{"formula": "Al13Mg3", "sg": "Amm2, #38", "xc": "WC", "remark": "doubtful: the k-mesh, or the interpolation on it, may be too coarse", "near-Fermi-level density of states (DOS, window half-width ≈ 0.4 eV) [states/eV per atom]": 0.335}